Task: estimate the r²SCAN result for N(P)⁰ (site 2 of 3) in In6NP3As2 (Cm, no. 8) (relative to the pure elements, supercell of 36 atoms).
Answer: defect formation energy 1.4 eV